Computed values

1. Al$_2$GaPt$_4$Y (R$\bar{3}$m, No. 166), neutral missing Y atom (VY), 32-site supercell: r2SCAN meta-GGA average outward displacement of the defect's nearest neighbors -0.017 Å, largest atomic shift in the host crystal 0.080 Å
2. GaMgPt$_5$ (P4/mmm, No. 123), neutral missing Pt atom (VPt) (12-fold site), 28-site supercell: r2SCAN meta-GGA average outward displacement of the defect's nearest neighbors -0.035 Å, largest atomic shift in the host crystal 0.124 Å
3. Cr3GaHfSe8 (R3m), neutral Cr vacancy, 26-atom cell: r2SCAN meta-GGA average outward displacement of the defect's nearest neighbors 0.030 Å, largest atomic shift in the host crystal 0.234 Å
4. Sr2Au4InGa3 (P-4m2), neutral Au vacancy (site 3 of 3), 30-atom cell: r2SCAN meta-GGA average outward displacement of the defect's nearest neighbors -0.113 Å, largest atomic shift in the host crystal 0.429 Å
5. Ga$_4$PtSr$_2$Zn$_3$ (P$\bar{4}$m2, No. 115), neutral missing Ga atom (VGa) (site 1 of 3), 30-site supercell: r2SCAN meta-GGA average outward displacement of the defect's nearest neighbors -0.042 Å, largest atomic shift in the host crystal 0.250 Å
6. InN$_3$ScY (P2/m, No. 10), neutral In on the Y site (InY), 24-site supercell: r2SCAN meta-GGA average outward displacement of the defect's nearest neighbors -0.013 Å, largest atomic shift in the host crystal 0.040 Å
7. Pt3AuAs8 (R-3), neutral As vacancy (next to 1 As, 1 Au and 2 Pt), 24-atom cell: r2SCAN meta-GGA average outward displacement of the defect's nearest neighbors -0.074 Å, largest atomic shift in the host crystal 0.348 Å
8. AgPt$_9$Ta$_2$ (P4/mmm, No. 123), neutral missing Ta atom (VTa), 24-site supercell: r2SCAN meta-GGA average outward displacement of the defect's nearest neighbors -0.012 Å, largest atomic shift in the host crystal 0.126 Å
9. Ba2Zn3Ga4Sn (P-4m2), neutral Ga vacancy (site 2 of 3), 30-atom cell: r2SCAN meta-GGA average outward displacement of the defect's nearest neighbors 0.053 Å, largest atomic shift in the host crystal 0.263 Å
10. Au$_9$Mg$_2$Mn (P4/mmm, No. 123), neutral missing Au atom (VAu) (site 1 of 4), 24-site supercell: r2SCAN meta-GGA average outward displacement of the defect's nearest neighbors -0.040 Å, largest atomic shift in the host crystal 0.064 Å
11. InOY$_3$ (P6$_3$/mmc, No. 194), neutral missing In atom (VIn), 30-site supercell: r2SCAN meta-GGA average outward displacement of the defect's nearest neighbors 0.036 Å, largest atomic shift in the host crystal 0.057 Å
12. CdCsLiO$_2$ (C2/m, No. 12), neutral missing Cd atom (VCd), 30-site supercell: r2SCAN meta-GGA average outward displacement of the defect's nearest neighbors 0.227 Å, largest atomic shift in the host crystal 0.464 Å
13. Ba2LuInSe5 (P21), neutral In-on-Lu antisite, 36-atom cell: r2SCAN meta-GGA average outward displacement of the defect's nearest neighbors -0.010 Å, largest atomic shift in the host crystal 0.045 Å
14. Mn10Ge3Si3 (P-62m), neutral Ge-on-Si antisite, 32-atom cell: r2SCAN meta-GGA average outward displacement of the defect's nearest neighbors 0.034 Å, largest atomic shift in the host crystal 0.063 Å
15. Al$_4$Co$_2$Ir (R$\bar{3}$m, No. 166), neutral Co on the Ir site (CoIr), 28-site supercell: r2SCAN meta-GGA average outward displacement of the defect's nearest neighbors -0.034 Å, largest atomic shift in the host crystal 0.051 Å
16. BaMg$_2$Si$_2$Sr (P4mm, No. 99), neutral missing Si atom (VSi) (site 2 of 2), 24-site supercell: r2SCAN meta-GGA average outward displacement of the defect's nearest neighbors 0.054 Å, largest atomic shift in the host crystal 0.158 Å
17. AsLa$_2$Sb (P6$_3$/mmc, No. 194), neutral missing Sb atom (VSb), 32-site supercell: r2SCAN meta-GGA average outward displacement of the defect's nearest neighbors 0.066 Å, largest atomic shift in the host crystal 0.068 Å
18. La$_4$Sn$_3$ (I$\bar{4}$3d, No. 220), neutral missing Sn atom (VSn), 28-site supercell: r2SCAN meta-GGA average outward displacement of the defect's nearest neighbors 0.064 Å, largest atomic shift in the host crystal 0.141 Å
19. IrMg$_4$PtSi$_2$ (P$\bar{6}$m2, No. 187), neutral missing Pt atom (VPt), 32-site supercell: r2SCAN meta-GGA average outward displacement of the defect's nearest neighbors -0.004 Å, largest atomic shift in the host crystal 0.032 Å
20. MoSnTi (I4/mmm, No. 139), neutral Mo on the Ti site (MoTi), 30-site supercell: r2SCAN meta-GGA average outward displacement of the defect's nearest neighbors -0.009 Å, largest atomic shift in the host crystal 0.028 Å
21. Ca$_2$Pt$_3$RhSi$_4$ (P$\bar{4}$m2, No. 115), neutral missing Si atom (VSi) (site 1 of 3), 40-site supercell: r2SCAN meta-GGA average outward displacement of the defect's nearest neighbors 0.057 Å, largest atomic shift in the host crystal 0.080 Å
22. RhBi4 (C2/m), neutral Rh vacancy, 30-atom cell: r2SCAN meta-GGA average outward displacement of the defect's nearest neighbors 0.037 Å, largest atomic shift in the host crystal 0.142 Å
23. BrCs$_2$N$_3$ (P4/mbm, No. 127), neutral missing Br atom (VBr), 24-site supercell: r2SCAN meta-GGA average outward displacement of the defect's nearest neighbors 0.008 Å, largest atomic shift in the host crystal 0.018 Å
24. MoNb$_3$ (Fm$\bar{3}$m, No. 225), neutral missing Mo atom (VMo), 32-site supercell: r2SCAN meta-GGA average outward displacement of the defect's nearest neighbors -0.051 Å, largest atomic shift in the host crystal 0.051 Å
25. LuO$_2$Rb (P6$_3$/mmc, No. 194), neutral missing O atom (VO), 32-site supercell: r2SCAN meta-GGA average outward displacement of the defect's nearest neighbors 0.044 Å, largest atomic shift in the host crystal 0.060 Å
26. MoRh$_2$Zr$_3$ (P4/mmm, No. 123), neutral missing Mo atom (VMo), 24-site supercell: r2SCAN meta-GGA average outward displacement of the defect's nearest neighbors -0.013 Å, largest atomic shift in the host crystal 0.079 Å
27. Al$_2$FeMnPt$_2$Ti$_2$ (P$\bar{4}$m2, No. 115), neutral Ti on the Fe site (TiFe), 32-site supercell: DFT (PBEsol) (remark: doubtful) average outward displacement of the defect's nearest neighbors 0.076 Å, largest atomic shift in the host crystal 0.086 Å
28. Mg$_3$ScZr$_2$ (C2/m, No. 12), neutral missing Mg atom (VMg) (next to 6 Mg, 4 Sc and 2 Zr), 36-site supercell: r2SCAN meta-GGA average outward displacement of the defect's nearest neighbors 0.002 Å, largest atomic shift in the host crystal 0.051 Å
29. AlCa$_2$Sr (P4/mmm, No. 123), neutral missing Al atom (VAl), 32-site supercell: r2SCAN meta-GGA average outward displacement of the defect's nearest neighbors 0.011 Å, largest atomic shift in the host crystal 0.054 Å
30. AsPd$_4$Sn$_3$Sr$_2$ (P$\bar{4}$m2, No. 115), neutral Sn on the Pd site (SnPd) (site 1 of 3), 30-site supercell: r2SCAN meta-GGA average outward displacement of the defect's nearest neighbors 0.202 Å, largest atomic shift in the host crystal 0.213 Å
31. Rh2PtIn (P4/mmm), neutral Pt vacancy, 32-atom cell: r2SCAN meta-GGA average outward displacement of the defect's nearest neighbors -0.032 Å, largest atomic shift in the host crystal 0.053 Å
32. Ag$_7$Au$_3$In$_2$ (P3m1, No. 156), neutral missing In atom (VIn) (next to 3 Ag, 3 Au and 6 In), 48-site supercell: r2SCAN meta-GGA average outward displacement of the defect's nearest neighbors -0.004 Å, largest atomic shift in the host crystal 0.744 Å